Calculated properties

We ran r²SCAN on Ca2Ni3Ru3B4 (space group P6/mmm) and found that its theoretical density is 6.89 g/cm3, its cohesive energy E_c is 5.46 eV/atom and its total DOS at the Fermi energy is 0.34 per eV per atom.
When B1 Li1 O2 (space group P41212) is calculated with r²SCAN, the formation energy from the elements is -2.55 eV/atom. In the lab, B1 Li1 O2 (P21/c) shows a formation enthalpy of -1019.2 kJ/mol (298.15 K).